RPBE on r²SCAN geometries gives the recoil ejection of AlF from the surface of initially bare Al(111), then modified (added F: 3.6 per nm²) (kick along the outward normal to the group AlF as a whole, which has 3 Al-Al and 2 Al-F bonds to the surface and whose Al lies 1.57 Å below the highest atom, 0.83 nm² cell at 0 K) (remark: the same calculation in r2SCAN missed its lab check on differences between elements' cohesive energies) an unrelaxed removal energy of neutral AlF (all atoms fixed) of 2.83 eV.
rev-vdW-DF2 predicts that an ordered monolayer of the carboxylic acid C7H6O2 (R-COOH → RCOO* + ½ H2, R = phenyl) on bare Ti(0001) (3.37 molecules per nm², 1 per cell) (remark: this kind of calculation missed its lab check; r2SCAN+rVV10's magnetism here may be an artefact; a carboxylate has bent over, and binds through its carbon too; without spin, though the layer may be magnetic) has a molecular layer thickness, taken as the vertical distance from the uncoated surface's top atom to the layer's top atom, H not counted of 5.6 Å.